| crystal | system | functional | remark | ¹⁷O C_Q [MHz] |
|---|---|---|---|---|
| amorphous-phase InGaZnO4 | O atom (bonded to 2 In and 1 Ga at 1.86 to 2.19 Å), quenched structure 7, no defects | r2SCAN with semicore states | such values missed their lab check; a learned potential made the glass | 4.73 |